Simulation summary

With r2SCAN+rVV10//rev-vdW-DF2, we obtain for CH$_2$NH$_2$* dissociation to CH$_2$NH* + H* at the (10$\bar{1}$5) surface of ruthenium (remark: not checked against measurements) a Δ$_r$E for separately adsorbed species of -0.35 eV.
Calculations on the reaction Mo(NH)(OH)Cl* → Mo(NH)(OH)* + Cl* on Mo/N-terminated β-Mo2N(001) with optB88-vdW//rev-vdW-DF2 (remark: this method puts whole depositions too far uphill) yield a Δ$_r$E for separately adsorbed species of -0.26 eV.
With RPBE//rev-vdW-DF2, we obtain for the reaction AlH3* → AlH2* + H* on Al-terminated RuAl(100) (remark: this method puts whole depositions too far uphill) a Δ$_r$E for separately adsorbed species of 0.28 eV.
Calculations on the decomposition of chemisorbed or physisorbed CH$_3$C(CH)O to surface-bound CH$_3$CCH and O on Ni/Si-terminated NiSi(111) with optB88-vdW//rev-vdW-DF2 (remark: not checked against measurements) yield a Δ$_r$E for separately adsorbed species of -0.80 eV.
With r2SCAN+rVV10//rev-vdW-DF2, we obtain for the reaction cyclo[C(O)CH2CHCHCHCHCH2CH]* → cyclo[C(O)CH2CHCHCHCHCHCH]* + H* on Cu(111) (remark: not checked against measurements) a Δ$_r$E for separately adsorbed species of -0.06 eV.
Calculations on the decomposition of chemisorbed or physisorbed CH$_2$ to surface-bound CH and H on Co/Si-terminated CoSi(100) with RPBE//rev-vdW-DF2 (remark: not checked against measurements) yield a Δ$_r$E for separately adsorbed species of 0.38 eV.
With rev-vdW-DF2//r2SCAN+rVV10, we obtain for the reaction O-Sn(NMe2)3* → O-Sn(NMe2)(NMeCH2)* + HNMe2 (hydrogen transfer between ligands; following O-H* + Sn(NMe2)4 → O-Sn(NMe2)3* + HNMe2; the grafted Sn is bonded to one O of the surface) on hydroxylated α-cristobalite SiO$_2$(101) with 4.9 single silanols per nm² (1.63 nm² cell) (remark: not checked against measurements; other bonds change too) an E$_{rxn}$ to fully separated products of -0.04 eV, a reaction energy to the adsorbed products, before desorption of -0.26 eV and a desorption energy of the volatile product of 0.22 eV.
With RPBE//rev-vdW-DF2, we obtain for bond cleavage in SiH$_3$SiH$_2$SiH$_2$* yielding SiH$_2$SiH$_2$* and SiH$_3$* on a hexagonal MoSi$_2$(10$\bar{1}$1) surface terminated by Si atoms (remark: not checked against measurements; a bond is so stretched that an adsorbate may be little more than its pieces) a Δ$_r$E for separately adsorbed species of -0.68 eV.
Calculations on the reaction MoHCp(CO)* → MoH(Cp)* + CO* on Mo(110) with optB88-vdW//rev-vdW-DF2 (remark: this method puts whole depositions too far uphill) yield a Δ$_r$E for separately adsorbed species of 0.70 eV.
With r2SCAN+rVV10//rev-vdW-DF2, we obtain for the reaction Sc(C2H5)Cp2* → Sc(C2H4)Cp2* + H* on Al/Sc-terminated Al3Sc(111) (remark: this method puts whole depositions too far uphill) a Δ$_r$E for separately adsorbed species of -0.15 eV.
Calculations on the RhHF$_5$* + H* → RhF$_5$* + H$_2$* step on the (111) surface of Rh with rev-vdW-DF2 (remark: this method puts whole depositions too far uphill) yield a Δ$_r$E for separately adsorbed species of -0.31 eV.
With HSE06-D3(BJ)//r2SCAN+rVV10, we obtain for the reaction O-H* + InMe3 → O-InMe2* + CH4 (first ligand exchange) on hydroxylated monoclinic ZrO2(-111), with 4.5 bridging OH per nm² (1.33 nm² cell) (remark: not checked against measurements) a final-state energy with the by-product desorbed, referenced to the isolated reactants of -2.22 eV, a relative energy of the adsorbed product state before desorption (separated reactants = 0) of -2.44 eV and an energy of desorption of the volatile reaction product of 0.22 eV.